Computed values

At the r2SCAN on HSE06 geometries level, the Sn_Hf-Oᵢ complex in monoclinic HfO₂ (charge -1, spin 1/2, about C1 symmetry, nucleus: O with 3 Hf at 2.04 to 2.10 Å, 4.45 Å from the atom with the most spin) (remark: this charge is never the stable one; in a test radical the isotropic part was over 25% off the all-electron value) shows a ¹⁷O hyperfine coupling (Axx + Ayy + Azz)/3 of -6.37 MHz and an anisotropic ¹⁷O hyperfine coupling constant b (A∥ = a + 2b) of -3.68 MHz.
At the optB88-vdW//rev-vdW-DF2 level, HCOOH on acac-precovered Mo(321) (1.8 acac/nm²) (1.67 nm² cell, acac: acetylacetonate) (remark: the same calculation in rev-vdW-DF2 missed its lab check on clean surfaces; the layer has a lower arrangement that the search missed; the clean surface's cell may differ in width) shows an adsorption energy penalty vs. the clean surface (positive = weaker binding) of -0.02 eV.
According to PBEsol ΔSCF on r2SCAN+rVV10 geometries, a Si atom (bonded to 3 O and C, and to O of the surface) of intact adsorbed Si(nPr)(OMe)3 on hydroxylated anatase TiO2(001), with 4.7 terminal OH per nm² (coverage 0.78 per nm²) (remark: its lab check passed, but had no case like this; the real surface's full reconstruction is left out) has a Si 2p3/2 core ionization energy (relative to the vacuum level of the surface with no adsorbate, calibrated using one experimental peak) of 107.19 eV.
According to ωB97M-V/SMD//B3LYP-D4, acidic Si–O hydrolysis (cluster: Si(OH)₂F-OSi(OH)₃, model for: SiO₂, etchant: aq. H₃O⁺) (6 further explicit waters, etchant at 1 mol/L, associative path) (remark: this method missed its lab check; probably too high, as the hydronium must stay beside the bond) has a Gibbs free energy of activation ΔG‡ at 25 °C for the greatest climb from the reactants or any previously reached minimum of 55.5 kJ/mol, a common logarithm of the transition-state theory (TST) rate per bond per second in 1 molar etchant at 25 °C of 3.1 and a log_10 of the second-order transition-state theory rate constant per bond in M⁻¹ s⁻¹ (25 °C, dilute limit) of 3.1.
According to optB88-vdW//rev-vdW-DF2, the reaction Ni(CH2CHCH2)(Cp)* → Ni(cyclo[CCHCHCHCH])(CH2CHCH2)* + H* on Si-terminated NiSi2(111) precovered with 5.2 CH2CHCH2 per nm² (1.15 nm² cell) (remark: the same calculation in rev-vdW-DF2 missed its lab check on clean surfaces' barriers; the layer has a lower arrangement that the search missed; the saddle has no imaginary mode on a rigid slab; the surface itself rearranges; counts from the reactant's rearranged layer; the search may have missed a lower arrangement of the layer; a lower path may have been missed) has an apparent activation energy relative to the gas-phase reactant of 1.85 eV.
At the harmonic transition-state theory on r2SCAN+rVV10//rev-vdW-DF2 level, the step CHC* → CH* + C* on θ-CuAl₂(101) terminated by both Al and Cu (remark: the same calculation in rev-vdW-DF2 missed its lab check on barriers; the surface itself rearranges; the saddle has no imaginary mode on a rigid slab) shows a log10 of the reverse rate constant in s⁻¹ at 300 °C, per site at unit coverages of 6.3.
According to PBEsol on HSE06 geometries, Ga on Si's site next to interstitial Ni in diamond cubic Si (Fd-3m) (charge 0, spin 1/2, about Cs symmetry, nucleus: Ni with 5 Si at 2.31 to 2.36 Å and 1 Ga at 2.37 Å, part of the defect and with the most spin) (remark: transition-metal guests' couplings missed their lab check; the orbital term is left out, and may be large) has an axial nickel-61 hyperfine coupling constant b (convention A∥ = a + 2b) of 14.7 MHz.
According to PBEsol, the band of the antisymmetric Hf-Cl stretch of Cl bonded to Hf (one mode per cell) at the reacting site after the step Ga-O-H* + HfCl4 → Ga-O-HfCl3* + HCl (earlier: GaMe3 binds at O-H and loses Me as CH4, then H2O replaces the grafted group's Me with OH, releasing CH4 (twice)) on hydroxylated α-cristobalite SiO₂(101) (single silanols, 4.9 OH/nm²) (1.6 nm² cell) (remark: not checked against measurements; another conformer than in r2SCAN+rVV10; the product may have lower forms; less sure, as it couples to atoms that were held; rough, from few k-points) has an IR intensity per cell summed over both in-plane directions of 67 km/mol.